Computed values

Crystal, Symmetry, Functional, Result
K2Tb2ZrSe6, C2/m, r2SCAN+rVV10, mh* along b 0.41 m_e; effective hole mass parallel to a 0.47 m_e; effective mass of holes along c* 8.3 m_e
Cs3Pt2O4, Cmcm, r²SCAN, hole effective mass along [001] 3.2 m_e; mh* along b 14 m_e; effective hole mass parallel to a 14 m_e
KSmMgCl6, P-31c, r2SCAN+rVV10, effective mass of holes in the a–b plane 16 m_e; hole effective mass along [001] 3.9 m_e
CuCoF5, Immm, r2SCAN+U, hole effective mass along [001] 0.59 m_e; mh* along b 16 m_e; effective hole mass parallel to a 20 m_e
MnCl2, P-3m1, r2SCAN+U+rVV10, effective mass of holes in the a–b plane 1.9 m_e
Sr2NiRhO5, Cc, r2SCAN+U, effective hole mass parallel to a 1.5 m_e; mh* along b 9.0 m_e
TlAg2SbCl6, R-3, r2SCAN+rVV10, effective mass of holes in the a–b plane 2.4 m_e; hole effective mass along [001] 4.1 m_e
SrScCmO4, Cmc2_1, r²SCAN, effective hole mass parallel to a 6.1 m_e; hole effective mass along [001] 11 m_e